Computed values

| crystal | space group | system | method | ΔE for N2 release [eV per molecule] | weight fraction released as N2 in the first step [%] |
|---|---|---|---|---|---|
| LiCaMgSiN3 | C2/m, no. 12 | species: N2 | DFT (r2SCAN) | 4.49 | 9.9 |